DFT results

cubic VSrO$_{3}$, ε$_{biax}$ = +2.4% in the (110) plane | GGA-PBEsol | N(E) within ~0.2 eV of E$_{F}$: 0.330 states/eV per atom | maximum atom-resolved spin moment: 0.000 μB | strain energy per atom: 14.64 meV atom⁻¹ | average in-plane normal stress (+ tensile, − compressive): 8.748 GPa
Zn$_{2}$Mg$_{2}$S$_{3}$Se [P3m1] | r²SCAN | heat of formation: -1.25 eV per atom
Ta$_{2}$LiRbO$_{6}$ [P4/mmm] | RPBE | theoretical electronic band gap: 2.26 eV
anti-CdI2-type Ti$_{2}$O [P$\bar{3}$m1], P = 2 GPa | PET-OMat-S (machine-learned potential) | cell volume per atom: 12.2 A^3/atom
PdNiSn2 [Pmc21], +1.5% uniaxial strain along [010] | PET-OMat-S (machine-learned potential) | cell volume per atom: 18.5 A^3/atom
AlSc$_{2}$N$_{3}$ [P$\bar{3}$m1], under uniaxial strain of +3% in the [1$\bar{1}$00] direction, other dimensions fixed | rSCAN | theoretical minimum direct band gap: 2.245 eV
Fe2Co3Pt7Ni2 [P4mm] | EAM (force field) | C44: 91.20 GPa | VRH Poisson's ratio: 0.375 | longitudinal wave velocity of the polycrystalline aggregate: 4.291 km s⁻¹ | isotropic aggregate V$_{S}$: 1.918 km s⁻¹ | elastic Debye temperature θ$_{D}$: 275.6 K
ReWNbS$_{6}$, two-dimensional crystal, uniaxial strain of +0.5% in the sheet plane, transverse to the shortest primitive vector | PET-MAD-S 1.6+D3(BJ) (machine-learned potential) | strain energy per atom: 0.322 meV atom⁻¹ | in-plane uniaxial stress (+ tensile, − compressive): 0.608 N/m